{"formula": "TaMo3S4Se4", "sg": "P3m1", "case": "+2% biaxial strain in the (0001) plane, other dimensions held", "xc": "LDA", "N(E) within ~0.4 eV of EF [states/eV per atom]": 0.216}